DFT results

amorphous InGaZnO4 (cooled at 270 K/ps), O atom (bonded to 1 In and 2 Ga; 2.68 Å from the defect) at interstitial H (charge +1; as a hydroxyl; nearest metals Zn at 2.6 Å, In at 2.6 Å, In at 2.7 Å, Ga at 3.4 Å and Ga at 3.4 Å) by HSE06 on r2SCAN geometries (remark: such values missed their lab check; a learned potential made the glass) → electric quadrupole coupling constant C_Q of the O-17 nucleus 5.74 MHz